Simulation summary

rutile SnO2 in P42/mnm, In on Sn's site next to In on Sn's site, in its lowest form at each charge by HSEsol (remark: the supercell may bias an open shell's anisotropy; not checked against measurements) -> slope of the formation energy with tensile biaxial strain in the (001) plane (charge 0) -145 meV/%, slope of the formation energy with tensile strain under uniaxial stress along [100] (charge 0, minimum over orientations) -32 meV/%, slope of the formation energy with tensile strain under uniaxial stress along [100] (charge 0, maximum over orientations) -26 meV/%
HfZrO4 in Pc, La on Zr's site next to Sr on Hf's site, an ordered alloy, in its lowest form at each charge by HSE06 (remark: the supercell may bias an open shell's anisotropy; not checked against measurements) -> slope of the formation energy with tensile biaxial strain in the (001) plane (charge 0) -470 meV/%, slope of the formation energy with tensile strain under uniaxial stress along [100] (charge 0) -65 meV/%